Simulation summary

Formula & Case & Functional & Remark & TS bond length of the reacting Mo–O pair [Å] & TS bond length of the reacting Mo–C pair [Å] \\
\hline
clean TiN(100) & reaction [CH3O]* + Mo(cht)(CO)3 → [CH3O]Mo(cht)(CO)2* + CO (Mo(cht)(CO)3 = tricarbonyl(cycloheptatriene)molybdenum) at a full inhibitor layer of trimethoxy(propyl)silane (bound by Si(nPr)(OMe)3 → SiC5H13O2* + CH3O*; 1.7 per nm²), supercell area of 1.78 nm² & r2SCAN+rVV10 & a spectator ligand has slipped on or left its metal; an unconfirmed saddle & 2.17 & 3.49 \\